DFT results

formula  symmetry  system  theory  minimum K–As interatomic distance in charge state 0 [Å]  displacement of K from the lattice site in charge state 0 [Å]  minimum K–As interatomic distance in charge state -1 [Å]  displacement of K from the lattice site in charge state -1 [Å]  minimum K–As interatomic distance in charge state -2 [Å]  displacement of K from the lattice site in charge state -2 [Å]
ordered In0.75Al0.25As  No. 215  K substitutional on In, atomically ordered alloy  DD-RSH-CAM  2.96  0.87  2.87  0.77  2.96  0.87